Computed values

Formula	System	Functional	Remark	Electric quadrupole coupling constant C_Q of the O-17 nucleus [MHz]
a-InGaZnO (In:Ga:Zn = 2:2:1)	O atom (bonded to 1 In, 1 Ga and 1 Zn; 2.78 Å from the defect) at interstitial H (charge -1; as H on metal; nearest metals Ga at 1.6 Å, Ga at 2.4 Å, Zn at 2.5 Å, Zn at 3.0 Å and In at 3.5 Å)	LAK on r²SCAN geometries	such values missed their lab check; a learned potential made the glass; usually not the lowest form at this charge; includes a lasting rearrangement of the glass	3.64